{"compound": "the gas-phase dissociative ionization e⁻ + Ir(SiH3)(CO)3 → Ir(SiH3)(CO)2⁺ + CO + 2 e⁻", "method": "B2GP-PLYP-D3(BJ)//ωB97X-D3(BJ)", "remark": "not checked against measurements", "0 K thermochemical limit for the reaction [eV]": 9.94}